First-principles data

crystal  space group  theory  result
Zr2PdGe2  P4/mbm  SevenNet-l3i5 (machine-learned potential)  formation energy per atom -0.80 eV atom⁻¹
Al2BP2As  P3m1, no. 156  TM  electron effective mass 0.35 m₀